Compound & Space group & System & Method & Result \\
\hline
CuAgSn & R-3m, No. 166 & - & PET-OMat-S (machine-learned potential) & minimum optical phonon frequency ω_min at the Γ point (imaginary modes negative) 37.77 cm-1 \\
NbRuFeIn & F-43m, No. 216 & - & PBEsol & minimum optical phonon frequency ω_min at the Γ point (imaginary modes negative) 173.2 cm-1 \\
Ir3Rh3Al2 & Pmmm, No. 47 & - & MACE-MPA-0 (machine-learned potential) & minimum optical phonon frequency ω_min at the Γ point (imaginary modes negative) 70.28 cm-1 \\
MoPO5 & C2/c, No. 15 & - & MACE-MPA-0 (machine-learned potential) & minimum optical phonon frequency ω_min at the Γ point (imaginary modes negative) -152.9 cm-1 \\
Pb2MgSn2Te5 & R-3m, No. 166 & - & PET-OMat-S (machine-learned potential) & minimum optical phonon frequency ω_min at the Γ point (imaginary modes negative) 27.47 cm-1 \\
Ta6WMo & I4/mmm & - & EAM (force field) & minimum optical phonon frequency ω_min at the Γ point (imaginary modes negative) 94.57 cm-1 \\
RuCuCo2Al4 & I4/mmm, No. 139 & - & PBEsol & minimum optical phonon frequency ω_min at the Γ point (imaginary modes negative) 148.1 cm-1 \\
Ti3MoCo3Al & P-6m2, No. 187 & - & PET-OMat-S (machine-learned potential) & minimum optical phonon frequency ω_min at the Γ point (imaginary modes negative) -54.33 cm-1 \\
Zr2NiRu & Pmc2_1, No. 26 & - & MACE-MPA-0 (machine-learned potential) & minimum optical phonon frequency ω_min at the Γ point (imaginary modes negative) 67.83 cm-1 \\
Ag2CeN2 & P-3m1 & - & PET-OMat-S (machine-learned potential) & minimum optical phonon frequency ω_min at the Γ point (imaginary modes negative) 73.24 cm-1 \\
BaAuF5 & P-1 & - & PBEsol & minimum optical phonon frequency ω_min at the Γ point (imaginary modes negative) -46.35 cm-1; average high-frequency dielectric constant 2.374; directionally averaged long-wavelength refractive index 1.541 \\
La2SnCl2 & R-3m, No. 166 & - & optPBE-vdW & minimum optical phonon frequency ω_min at the Γ point (imaginary modes negative) 70.20 cm-1 \\
Nb2FeZn & P4/mmm, No. 123 & - & PBEsol & minimum optical phonon frequency ω_min at the Γ point (imaginary modes negative) 138.1 cm-1 \\
Ta4Ru3 & P6/mmm, No. 191 & - & MACE-MPA-0 (machine-learned potential) & minimum optical phonon frequency ω_min at the Γ point (imaginary modes negative) 59.22 cm-1 \\
Co4Ni3Pt & P2/m, No. 10 & - & SevenNet-l3i5 (machine-learned potential) & minimum optical phonon frequency ω_min at the Γ point (imaginary modes negative) 55.57 cm-1 \\
NaCu3ZrSe2S2 & Cmm2, No. 35 & - & PET-MAD-S 1.6+D3(BJ) (machine-learned potential) & minimum optical phonon frequency ω_min at the Γ point (imaginary modes negative) 62.18 cm-1 \\
In2AlN2As & Cm, No. 8 & - & PET-MAD-S 1.6 (machine-learned potential) & minimum optical phonon frequency ω_min at the Γ point (imaginary modes negative) 82.34 cm-1 \\
Os2CoGe & F-43m, No. 216 & - & SevenNet-0 (machine-learned potential) & minimum optical phonon frequency ω_min at the Γ point (imaginary modes negative) -102.6 cm-1 \\
Y2PdCu3Ga4 & P-4m2 & - & PBEsol & minimum optical phonon frequency ω_min at the Γ point (imaginary modes negative) 72.39 cm-1 \\
C4H5N3Se & P-1, No. 2 & under an applied pressure of 4.5 GPa & r2SCAN+D3(BJ) & minimum optical phonon frequency ω_min at the Γ point (imaginary modes negative) 57.85 cm-1 \\
In4SnC2S & P-6m2, No. 187 & - & PET-MAD-S 1.6 (machine-learned potential) & minimum optical phonon frequency ω_min at the Γ point (imaginary modes negative) -35.40 cm-1 \\
C4H6Cl10Ge4 & P-1, No. 2 & - & PET-MAD-S 1.6+D3(BJ) (machine-learned potential) & minimum optical phonon frequency ω_min at the Γ point (imaginary modes negative) 36.42 cm-1 \\
In2TeSe & P3m1, No. 156 & - & rev-vdW-DF2 & minimum optical phonon frequency ω_min at the Γ point (imaginary modes negative) 20.53 cm-1 \\
Si2Ge3C & P3m1, No. 156 & - & MACE-MPA-0 (machine-learned potential) & minimum optical phonon frequency ω_min at the Γ point (imaginary modes negative) 59.21 cm-1 \\